First-principles data

Compound; Case; Functional; Remark; log10 of the uptake rate ratio of Cu(111) to SiO2 at 150 °C
bare Cu(111) versus amorphous SiO2 with 4.1 OH per nm²; "initial uptake of isopropoxodimethylaluminium after the inhibitor acetylacetone (enol) (100 Pa; a layer with a one-molecule gap in each cell wherever it stays), precursor at 10 Pa"; transition-state theory on r2SCAN+rVV10 (no better than guessing on published processes); "this method missed its lab check on sticking probabilities; first steps on ideal surfaces, not a film's selectivity; one patch of a glass that a learned potential made; the reference surface relaxed to a lower form; the slab has a lower form; this approach missed its lab check on selectivity; uptake on Cu(111) is rough; uptake on SiO2 may be too high"; 0.0